Calculated properties

Crystal  System  Theory  Remark  Mean distance from Be to 3 P neighbours (for the defect's Be, 64-site cell, one k-point) [Å]  Mean distance from Si to 4 P neighbours (for the defect's Si, 64-site cell, one k-point) [Å]
zinc-blende indium phosphide  Si_In-Be_In, q = 0, point group Cs  HSE06 at r2SCAN's lattice  further local modes may be missing; the cell may be too small  2.265  2.327